Calculated properties

Task: estimate the r²SCAN result for Ti6C5 in C2/m.
Answer: density 4.72 g/cm³, energy above competing phases -23 meV/atom, cohesive energy 6.99 eV/atom and states at Fermi level 0.27 per eV per atom